When cubic Cu4TiTe4 (copper titanium telluride) (space group No. 215) is calculated with HSE, the computed Eg (direct) is 1.73 eV.